{"formula": "LaIrO4", "sg": "P21/c", "case": "(001) surface, 3.7 Å film", "xc": "r2SCAN", "conduction band minimum below the vacuum level [eV]": 3.85}
{"formula": "barium magnesium fluoride(0 1 0) surface", "sg": "No. 36", "case": "14.6 Å thick film", "xc": "HSE12", "conduction band minimum below the vacuum level [eV]": 0.79}
{"formula": "Rb₂MgClBr₃(1 0 0) surface", "sg": "No. 71", "case": "5.0 Å thick film", "xc": "PBEsol", "conduction band minimum below the vacuum level [eV]": 2.07}
{"formula": "HgSe", "sg": "Pmn21", "case": "(110) surface, 7.8 Å film", "xc": "HSE06", "conduction band minimum below the vacuum level [eV]": 4.39}
{"formula": "Sc2Te3", "sg": "R-3c", "case": "(0001) surface, 9.9 Å film", "xc": "SCAN+rVV10", "conduction band minimum below the vacuum level [eV]": 4.75}
{"formula": "YHBrI", "sg": "P63mc", "case": "sheet, 4 layers", "xc": "LDA", "remark": "doubtful", "conduction band minimum below the vacuum level [eV]": 2.94}
{"formula": "BeCdSe₂(0 1 0) surface", "sg": "No. 26", "case": "7.0 Å thick film", "xc": "SCAN+rVV10", "conduction band minimum below the vacuum level [eV]": 3.45}
{"formula": "WMo₂S₅Te", "case": "neutral S vacancy defect (site 2 of 5) in a sheet, calculated in a cell of 27 atoms", "xc": "PBEsol", "remark": "doubtful", "conduction band minimum below the vacuum level [eV]": 4.03}
{"formula": "HfTeSe4", "sg": "C2/m", "case": "sheet, 2 layers", "xc": "r2SCAN+D3(BJ)", "conduction band minimum below the vacuum level [eV]": 4.61}
{"formula": "MgCN2", "sg": "Pnma", "case": "(010) surface, 4.9 Å film", "xc": "r2SCAN+rVV10", "conduction band minimum below the vacuum level [eV]": 1.67}
{"formula": "Cd2ZnSeTe2", "sg": "I-4m2", "case": "(100) surface, 11.0 Å film", "xc": "TASK", "conduction band minimum below the vacuum level [eV]": 3.14}
{"formula": "SrCaGe", "sg": "F-43m", "case": "(110) surface, 13.0 Å film", "xc": "HSE06", "conduction band minimum below the vacuum level [eV]": 2.85}
{"formula": "RbKBrI(1 1 0) surface", "sg": "No. 123", "case": "3.5 Å thick film", "xc": "r2SCAN", "conduction band minimum below the vacuum level [eV]": 1.13}
{"formula": "CsH₂N(0 1 0) surface", "sg": "No. 11", "case": "10.4 Å thick film", "xc": "HSE06", "conduction band minimum below the vacuum level [eV]": 0.89}
{"formula": "YHSe₂", "sg": "No. 11", "case": "two-dimensional (2D) nanosheet, thickness of 2 layers", "xc": "r2SCAN+D3(BJ)", "conduction band minimum below the vacuum level [eV]": 4.13}
{"formula": "YAlCO(11-20) surface", "sg": "No. 186", "case": "6.9 Å thick film", "xc": "HSE06", "conduction band minimum below the vacuum level [eV]": 1.59}
{"formula": "In₃AlN₃P(11-20) surface", "sg": "No. 156", "case": "8.9 Å thick film", "xc": "HSE12", "remark": "doubtful: this k-mesh is coarse for a metal", "conduction band minimum below the vacuum level [eV]": 4.13}
{"formula": "Pb₃S₂Se(1 0 0) surface", "sg": "No. 71", "case": "4.2 Å thick film", "xc": "HSEsol+SOC", "conduction band minimum below the vacuum level [eV]": 3.38}
{"formula": "BaSiSe₃(0 0 1) surface", "sg": "No. 12", "case": "5.3 Å thick film", "xc": "rev-vdW-DF2", "conduction band minimum below the vacuum level [eV]": 2.79}
{"formula": "Zn₃S₂Te(1 0 0) surface", "sg": "No. 44", "case": "9.9 Å thick film", "xc": "HSE06", "conduction band minimum below the vacuum level [eV]": 3.20}
{"formula": "strontium monofluorophosphate(0 0 1) surface", "sg": "No. 14", "case": "6.9 Å thick film", "xc": "HSE06", "conduction band minimum below the vacuum level [eV]": 1.39}
{"formula": "InTaO₃(1 1 0) surface", "sg": "No. 12", "case": "12.5 Å thick film", "xc": "LDA", "conduction band minimum below the vacuum level [eV]": 4.08}
{"formula": "SnPtO₄", "sg": "No. 12", "case": "two-dimensional (2D) nanosheet, thickness of 2 layers", "xc": "rVV10", "conduction band minimum below the vacuum level [eV]": 5.61}
{"formula": "FrTlCl₃", "case": "film with its surfaces parallel to the (110) planes, ca. 8 Å thick, outermost chlorine exchanged for fluorine", "xc": "HSE06", "conduction band minimum below the vacuum level [eV]": 3.52}
{"formula": "K₂MnHgCl₆(1 1 0) surface", "sg": "No. 2", "case": "7.2 Å thick film", "xc": "PBEsol", "remark": "not the ground state", "conduction band minimum below the vacuum level [eV]": 3.78}
{"formula": "V₂TiO₅(0 0 1) surface", "sg": "No. 63", "case": "9.7 Å thick film", "xc": "r2SCAN+D3(BJ)-ATM", "conduction band minimum below the vacuum level [eV]": 3.67}
{"formula": "HgN₂(0 1 0) surface", "sg": "No. 12", "case": "8.7 Å thick film", "xc": "HSE06", "conduction band minimum below the vacuum level [eV]": 2.93}
{"formula": "Li2BaCaP2", "sg": "P-3m1", "case": "(11-20) surface, 11.0 Å film", "xc": "HSE06", "conduction band minimum below the vacuum level [eV]": 1.96}
{"formula": "Ba2MgS2I2", "sg": "I4/mmm", "case": "(100) surface, 7.4 Å film", "xc": "r2SCAN+rVV10+SOC", "conduction band minimum below the vacuum level [eV]": 2.35}
{"formula": "HfZrSn₂S₈", "case": "film with its surfaces parallel to the (100) planes, film thickness ~12 Å", "xc": "TASK", "conduction band minimum below the vacuum level [eV]": 5.29}
{"formula": "InGaSSe(1 0 0) surface", "sg": "No. 31", "case": "11.7 Å thick film", "xc": "PBEsol", "conduction band minimum below the vacuum level [eV]": 4.50}
{"formula": "K2OsBr6", "sg": "C2/m", "case": "(001) surface, 5.9 Å film", "xc": "r2SCAN", "conduction band minimum below the vacuum level [eV]": 5.06}